First-principles data

Compound & Symmetry & Case & Functional & Remark & E$_{surf}$ [J/m2] \\
\hline
CdHg$_2$Zn$_2$Te$_5$ & R3m & (010)-oriented surface, 4.5 Å thick layer & r2SCAN+SOC & doubtful: it includes the strain energy of another functional's geometry & 0.17 \\